The Si_Hf defect in monoclinic hafnium(IV) oxide (defect charge -2, conc. 1E20 cm-3, w/o free-carrier scattering, directional avg.) was studied in r2SCAN + T-matrix and Boltzmann transport (remark: this method missed its lab check on dopants that give free carriers; the defect's scattering is probably a little low; the host's anharmonic force constants fit less well than usual), where its lattice thermal conductivity (LTC) at T = 200 K equals 15.5 W/(m K), its lattice thermal conductivity (LTC) at T = 400 K equals 8.19 W/(m K) and its lattice thermal conductivity (LTC) at T = 600 K equals 5.76 W/(m K).